Calculations on C11b MoSi<sub>2</sub> with Si substituted on Mo sites at the (114)[1-10] symmetric tilt grain boundary (0.81 nm² per antisite atom) with RPBE (remark: not checked against measurements) yield a minimum segregation energy over all sites, relative to a substitutional site in bulk MoSi<sub>2</sub> (negative if bound) of -2.45 eV.